When defect chalcopyrite CdAl2Se4 [I-4] is calculated with LAK, the formation energy per atom is -1.0 eV atom⁻¹.
We ran DFT (LDA) on Mg4ZnO5 [Immm] (remark: doubtful: it includes the strain energy of another functional's geometry) and found that its formation energy per atom is -2.8 eV atom⁻¹.
When ScTlSSe [P-6m2, No. 187] is calculated with DFT-r2SCAN, the static ε<sub>r</sub> is 27.
We ran PET-MAD-S 1.6 (machine-learned potential) on TiV2Si2C5 [P3m1] (remark: without LO-TO splitting) and found that its ω<sub>max</sub>(Γ) is 820 cm⁻¹.
When smithsonite (ZnCO<sub>3</sub>) [R-3c, No. 167] (-2% biaxial strain in the (11-20) plane) is calculated with DFT-HSE06, the calculated energy band gap is 5.8 eV.
When LaLiSTe [R-3m, No. 166] is calculated with DFT-HSE06, the cell volume per atom is 28 Å^3/atom.
When TiV<sub>5</sub>W<sub>2</sub> [I4/mmm, No. 139] is calculated with rMS-RPBEl, the cell volume per atom is 14 Å^3/atom.
When GaTaO4 [F-43m] is calculated with HSE06+BSE, the binding energy of the first direct exciton is 1.741 eV, the lowest bright exciton energy is 4.863 eV and the n at 589 nm including e–h interaction is 1.673.
When HgBe3S3Se [R3m] (+1% uniaxial strain along [11-20]) is calculated with DFT-r2SCAN, the average strain perpendicular to the loading direction is -0.238 %.
When Pd3Cd [Pm-3m] is calculated with mTASK (remark: doubtful), the average v<sub>F</sub> is 3.641 10⁵ m/s.
When Zr2Co2Ag [Immm] is calculated with DFT-r2SCAN, the formation energy per atom is -0.1 eV atom⁻¹.
We ran GW (G₀W₀@HSE06) on MgCu<sub>2</sub>GeSe<sub>4</sub> [I-42m, No. 121] (-1.5% uniaxial strain along [001]) and found that its calculated energy band gap is 1.3 eV.